Computed values

Compound & Space group & Theory & Result \\
\hline
ordered Hf₀.₇₅Zr₀.₂₅ & P6̄m2, #187 & HSE06 hybrid DFT & lowest q = 0 optical phonon frequency ν_opt (minus sign if imaginary) 65.49 1/cm \\
Zr₃CuAu₅Al₃ & Imm2, #44 & r2SCAN+rVV10 & electronic density of states near the Fermi level (within about 0.4 eV) 0.282 states/eV per atom \\